Computed values

compound & space group & system & theory & remark & result \\
\hline
Ru in place of one Si atom 5.4 Å below the Si-terminated C49-TiSi2(021) surface & - & axes a < c < b & r2SCAN+rVV10 on rescaled rev-vdW-DF2 geometries & the same calculation in rev-vdW-DF2 missed its lab check on pure metals; the real surface would probably be partly covered by its own adatoms & substitution energy of Ru for Si relative to bulk Ru and bulk Si 1.17 eV \\
RuO(C6H6)(ads) → Ru(C6H6)(ads) + O(ads) on the Ru(10-11) surface & - & - & harmonic transition-state theory on r2SCAN+rVV10//rev-vdW-DF2 & the same calculation in rev-vdW-DF2 missed its lab check on barriers; an adsorbate's ring lies on the surface, and has nearly left its metal; close to its periodic image, so may depend on the cell's size & log10 of the reverse rate constant in s⁻¹ at 300 °C, per site at unit coverages 6.9 \\
alpha-gallium nitride & - & vacancy–P defect pair (Va_Ga–P_N), μ_tot(q = 0) = 1 μB, μ_tot(q = -1) = 0 μB & DD-r2SCAN & the same atoms are lower as another defect; it has rearranged away from the named sites; a lower electronic state was found; one vibration describes it poorly; such values missed their lab check & Huang-Rhys parameter for charge state 0, from the relaxed geometry of charge state -1 50; effective vibrational quantum ħΩ at charge 0 along the generalized coordinate Q between charge states 0 and -1 41 meV; Huang-Rhys parameter for charge state -1, from the relaxed geometry of charge state 0 30; effective vibrational quantum ħΩ at charge -1 along the generalized coordinate Q between charge states 0 and -1 30 meV; 0 K emission peak width (FWHM) for capture of a VBM hole by the -1 charge state 0.31 eV \\
wurtzite aluminum nitride & - & Mo on the Al site (Mo_Al), charge 0, spin 1/2, about Cs symmetry, nucleus: N with 3 Al at 1.87 to 1.89 Å and 1 Mo at 1.98 Å, 1.98 Å from the atom with the most spin, mean of 2 alike & PBEsol on HSE06 geometries & the ground state is unsure; the sign means little, as η is near 1 & ¹⁴N NQCC -0.46 MHz \\
4H-SiC(0001), with one OH on each top Si atom & - & ordered monolayer of the aminosilane C16H21NSi (O-H* + R-SiMe2(NMe2) → O-SiMe2R* + HNMe2, R = biphenyl-4-yl), 3.05 molecules per nm², 2 per cell & rev-vdW-DF2 & not checked against measurements; on the hexagonally stacked one of this polytype's two terraces & average reaction energy per adsorbate (uncoated surface and gas as reference, negative = favourable) -0.32 eV; area-normalized reaction energy with respect to the uncoated substrate and the vapor (negative values favorable) -1.0 eV/nm² \\
amorphous In-Zn oxide (In:Zn = 1:1) & - & In atom (bonded to 5 O; 2.96 Å from the defect) at an O vacancy holding one H (charge +1; as H on metal; the missing O was bonded to 1 In and 3 Zn; nearest metals Zn at 2.0 Å, In at 2.2 Å, Zn at 2.3 Å, In at 3.0 Å and Zn at 3.1 Å) & DFT (r2SCAN) & such values missed their lab check, which had only other elements; a learned potential made the glass; includes a lasting rearrangement of the glass & C_Q (e²qQ/h) of ¹¹⁵In 246 MHz; η_Q 0.10 \\
bare a-Al2O3 & - & one impact of a neutral 15 eV Ar atom, incidence angle 0° from the normal, aiming point displaced 0.1 Å from the centre of the widest gap between the outermost atoms, closest approach of the incident line 0.60 Å to O 1.6 Å down and 1.78 Å to Al 1.7 Å down from the top, substrate temperature 0 K & DFT (r2SCAN) & not checked against measurements; one trajectory, not a mean; a learned potential made the glass; too near zero to tell its sign & lasting change in total energy on going from the undisturbed target and free incident particle to the relaxed target plus any departed particles at rest 0.01 eV \\
hafnon (hafnium silicate) & - & Si–B defect pair (Si_Hf–B_Si), charge -2, spin 1/2, about Cs symmetry, nucleus: B with 4 O at 1.46 to 1.54 Å, part of the defect, 2.41 Å from the atom with the most spin & hybrid DFT (HSE06) & - & ¹¹B quadrupolar coupling constant C_Q 0.73 MHz; quadrupolar asymmetry parameter η_Q 0.59; Voronoi spin population of the atom 0.001 electrons; net p-electron spin within the atom's projector augmented-wave sphere -0.001 electrons \\
V_P near the interface of pseudomorphic In0.5Ga0.5P on GaAs(001) & - & In0.5Ga0.5P side of interface 1, d = 0.7 Å, NN = 3 Ga + 1 In & TASK & one site in one model; a metastable level in HSE06; includes a wider rearrangement of the stack; not converged with the cell's size; the same calculation in HSE06 missed its lab check & E(-2/-3) − E_V, with E_V of GaAs 1.24 eV \\
SiH4 adsorbed on Si-terminated Mo3Si(110) precovered with 5.9 I per nm² & - & 1.35 nm² cell & rev-vdW-DF2 & this method missed its lab check on clean surfaces; it binds differently on the clean surface & adsorption energy penalty vs. the clean surface (positive = weaker binding) 1.24 eV \\
Si-substituted InAlP2 (P-4m2, 3.12% of Al atoms replaced, dopant density 3.4×10²⁰ cm⁻³) & - & chemically ordered alloy, periodic neutral impurities, r2SCAN lattice of the undoped host, spin-orbit coupling neglected & TASK on r2SCAN geometries & not checked against measurements; the sampled k-points may miss some valleys & Fermi level position with respect to the conduction band edge (E_F − E_c) 0.035 eV \\
Si–Si scission by NH3(aq) in SiH3-SiH3 (Si cluster model) & - & direct mechanism with no adduct intermediate, 3 additional explicit waters, etchant concentration 1 mol/L & PBE0-D3(BJ)/SMD//B3LYP-D4 & this method missed its lab check; no saddle was found, so a constrained structure stands in for it & Gibbs free energy change ΔG on going from the separated reactants to the second TS (Si–O bond formation) at 25 °C 142.8 kJ mol⁻¹ \\
gaseous Ta(NtBu)(NEt2)2 & - & name: (tert-butylimido)bis(diethylamido)tantalum & G0W0@ωB97X-D3(BJ)//ωB97X-D3(BJ) & not checked against measurements & electron binding energy of occupied level 31, numbered downward from the highest with degenerate levels taken together 27.2 eV \\
the reaction Co(Me-amd)2* → Co(CH3NC(CH2)NCH3)(Me-amd)* + H* on Si-terminated CoSi2(111) precovered with 8.1 Cl per nm² & - & 1.49 nm² cell, Me-amd: N,N'-dimethylacetamidinate & harmonic transition-state theory on optB88-vdW//rev-vdW-DF2 & the same calculation in rev-vdW-DF2 missed its lab check on clean surfaces' barriers; the surface itself rearranges; includes a transfer of charge that depends on the cell, and is probably overstated; may be too fast, as any rise to the separated fragments isn't counted & log10 of the forward rate constant in s⁻¹ at 200 °C -13.6; log10 of the forward rate constant in s⁻¹ at 300 °C -9.3; log10 of the forward rate constant in s⁻¹ at 400 °C -6.2 \\
free-standing InSe monolayer with Nb at the In site & - & - & r2SCAN+rVV10 & not checked against measurements & neutral formation energy relative to bcc niobium and solid indium 1.69 eV \\
ordered Hf0.5Zr0.5O2 & No. 7 & Y–W defect pair (Y_Hf–W_Hf), polar orthorhombic phase, Hf and Zr in alternate (001) planes, charge -1, spin 1, about C1 symmetry, nucleus: Y with 7 O at 2.16 to 2.35 Å, part of the defect, 3.51 Å from the atom with the most spin & r2SCAN on HSE06 geometries & hardly checked against measurements for such a metal; the isotropic part lacks core polarization & isotropic part of the ⁸⁹Y hyperfine tensor -1.99 MHz; ⁸⁹Y dipolar hyperfine coupling constant T (A∥ = A_iso + 2T) -0.17 MHz \\
c-silicon & - & interstitial Re atom (Re_i), charge 0, spin 1/2, about D2 symmetry, nucleus: Si with 4 Si at 2.35 to 2.36 Å, 4.5 Å from the atom with the most spin, mean of 4 alike, the lower in axial coupling's size of 2 such & DD-PBE0 on HSE06 geometries & - & Voronoi spin population of the atom 0.006 electrons \\
Ru(CH2CHCH2)2(cod)(g) + Al(CH3)3(g) → Ru(CH2CHCH2)(CH3)(cod)(g) + Al(CH2CHCH2)(CH3)2(g) & - & cod: 1,5-cyclooctadiene & ωB97M-V//ωB97X-D3(BJ) & not checked against measurements & H(products) − H(reactants) at 298 K 128.5 kJ mol⁻¹; reaction Gibbs free energy (T = 100 °C, p = 1 bar) 115.7 kJ mol⁻¹; reaction Gibbs free energy (T = 200 °C, p = 1 bar) 112.0 kJ mol⁻¹; reaction Gibbs free energy (T = 300 °C, p = 1 bar) 108.2 kJ mol⁻¹; reaction Gibbs free energy (T = 400 °C, p = 1 bar) 104.3 kJ mol⁻¹ \\
amorphous SiO2 slab carrying 4.1 F atoms per nm² of surface & - & etch step (*O)2SiF2 + CF4(g) → (*O)SiF3 + *OCF3 (CF4 breaking the Si-O back bond; once the site has reacted with 1 HF), Si site with initial bond lengths Si-F 1.56, 1.57 Å and Si-O 1.60, 1.60 Å, breaking the 1.60 Å bond, 1.45 nm² cell & HSE06-D3(BJ)//r2SCAN+rVV10 with a CCSD(T) cluster correction & not checked against measurements; one patch of a glass that a learned potential made; one site of one small amorphous model; the surface is metastable, as it has a lower form & ΔE_ads prior to reaction (< 0 when bound) -0.19 eV; E_rxn (product minus isolated reactants) -0.22 eV \\
the aqueous oxidation of the Ge-Ge bond of GeH(GeH3)2-GeH3 (a cluster model of germanium) by H2SO5 & - & 3 further explicit waters, etchant at 1 mol/L, its parts already together, one-step oxidation & ωB97M-V/C-PCM//B3LYP-D4 & this method missed its lab check; probably too high, as this functional overestimates saddles with a long O-O bond & Gibbs energy of the transition state relative to the separated reactants (2 Ge-O bonds form, Ge-Ge breaks and O-O breaks, 25 °C) 162.7 kJ mol⁻¹ \\
gaseous SH(OEt) & - & name: ethoxohydridosulfur & binary-encounter-Bethe (BEB) theory on G0W0 levels//ωB97X-D3(BJ) & not checked against measurements & electron kinetic energy at the ionisation cross-section peak (E_peak) 74 eV \\
pentatitanium trisilicide & No. 193 & F hopping between interstitial positions, F surrounded by 2 Si and 3 Ti at the rate-determining saddle point for three-dimensional diffusion & DFT (r2SCAN) & - & ħω of F (softer of two modes perpendicular to the path, fixed host) 37 meV; ħω of F (stiffer of two modes perpendicular to the path, fixed host) 44 meV \\
rocksalt CaO with 2 Ca replaced by Mg in a supercell of 16 formula units & - & one quasi-random cell, stress-free, space group Fmmm, pseudocubic axes a ≤ b ≤ c & DFT-LDA & the same calculation in r2SCAN+rVV10 missed its lab check & soft-mode frequency (E ∥ a) 213 cm-1; ω_soft (E ∥ b) 200 cm-1; ω_soft (E ∥ c) 200 cm-1; soft-mode fraction of the ionic dielectric constant along a 0.33; fractional soft-mode contribution to ε_ion along b 0.12; c-axis soft-mode contribution normalized to the c-axis ionic dielectric constant 0.12 \\
the aqueous cleavage of the Si-Si bond of Si(OH)3-SiH2BH3⁻ (a cluster model of boron-doped silicon) by water & - & 3 further explicit waters, in pure water, associative path & r2SCAN-D4/SMD//B3LYP-D4 & this method missed its lab check & Gibbs free energy of the reactant complex relative to the separated reactants at 25 °C 2.3 kJ mol⁻¹; ΔG_TS1 vs. isolated reactants (Si–O bond making plus 2 H transfers, T = 25 °C) 94.5 kJ mol⁻¹; ΔG(INT) vs. separated reactants (adduct, 25 °C) 95.8 kJ mol⁻¹; free energy of the second transition state (Si–Si bond breaking with hydrogen transfer) with respect to the isolated reactants at 25 °C 146.1 kJ mol⁻¹; relative Gibbs energy of the post-reaction complex (25 °C, separated reactants as zero) -98.9 kJ mol⁻¹ \\
an SnS-type monolayer of SnSiTe2 (Si and Te above, Sn and Te below) & - & in a form with no polar shift, on its own relaxed lattice & DFT-LDA & not checked against measurements & energy relative to the polar phase 46.65 meV per 4-atom cell \\
zinc-blende ZnSe & F-43m & Sb on Se's site, charge -1, no free-carrier scattering, 1e20 defects/cm³ & PBEsol (partly with r2SCAN force constants) + T-matrix and Boltzmann transport & the same calculation in r2SCAN missed its lab check on dopants that give free carriers; the defect's scattering is probably a little low; the change in the bonds probably reaches beyond the atoms calculated & lattice thermal conductivity κ_L at 200 K 23.8 W/m-K; lattice thermal conductivity κ_L at 400 K 11.5 W/m-K; lattice thermal conductivity κ_L at 600 K 7.23 W/m-K \\
pristine (010) facet of β-phase Ga2O3 & - & Cl atom (in Cl3Ti; bonded to Ti, and to Ga of the surface; one of 2 alike) of the adsorbed product of the step TiCl4 → TiCl3* + Cl*, surface coverage 0.73 nm⁻² & r2SCAN+rVV10 & the surface is metastable, as it has a lower form; the product may have lower forms & bond length d(Cl-Ti) 2.58 angstrom; Cl–Ga bond length to the surface 2.25 angstrom; height above the topmost non-hydrogen atom of the adsorbate-free surface 1.9 angstrom \\
zinc-blende gallium phosphide & - & Zn–O defect pair (Zn_Ga–O_P), charge -1, spin 1/2, about Cs symmetry, nucleus: Ga with 4 P at 2.35 to 2.37 Å, 3.92 Å from the atom with the most spin, mean of 2 alike & DD-PBE0 on HSE06 geometries & this charge is never the stable one & Voronoi spin population of the atom 0.026 electrons \\
Mo(110) with no preadsorbed species & - & band of the rock of CH3 bonded to C (mixed with the bend of CH bonded to two C and N; C-C stretch of CH3 bonded to C; the 2nd highest in wavenumber of 8 such; 4 modes per cell) at the reacting site after the step SiH3(NiPr2) → SiH3* + NiPr2*, 1.1 nm² supercell & rev-vdW-DF2 & not checked against measurements; the product may have lower forms & infrared intensity I_⊥ (per cell, field perpendicular to the surface plane) 0.1 km/mol \\
fluorinated monoclinic HfO2(-111), with 18.3 F per nm² & - & O atom (bonded to C, and to Hf of the surface) of intact adsorbed dicobalt hexacarbonyl tert-butylacetylene, coverage 0.76 per nm² & HSE06 ΔSCF on r2SCAN+rVV10 geometries & not checked against measurements; the surface is metastable, as it has a lower form; a bond of the surface opens; less sure, as electrons probably drifted into a level that the hole pulls down & core-level O 1s binding-energy shift (relative to O bonded to C in gaseous CCTBA) 0.12 eV \\
In2O3 in the amorphous state & - & In atom (bonded to 5 O at 2.09 to 2.22 Å), undefected host, quenched structure no. 5 & HSE06 on r2SCAN geometries & such values missed their lab check, which had only other elements; a learned potential made the glass & C_Q (e²qQ/h) of ¹¹⁵In -165 MHz \\
rhombohedral barium titanate & - & interstitial W atom (W_i) & r2SCAN with HSE06 band edges & a lower state may be missing; spin-orbit coupling matters here, and is left out; less sure for a partly filled d or f shell; an unsure finite-size correction; the host's gap is unsure; the guest may have taken a host atom's site & (+6/+5) defect level above the top of the valence band 2.13 eV; (+6/+5) defect level below the bottom of the conduction band 1.83 eV \\